At the r2SCAN level, a self-trapped hole in Ca(SCN)2 in C2/c shows a trapping energy of 0.23 eV, a level above valence band of 0.95 eV and a distortion energy of 0.72 eV.
At the HSE06 level, oxygen-vacancy-assisted migration of oxygen-site nitrogen in zircon-type ZrSiO4 (q = -1) (remark: At the highest saddle the closed shell isn't the lowest electronic state; this method missed its lab check) shows a migration barrier (in all three dimensions) of 4.21 eV.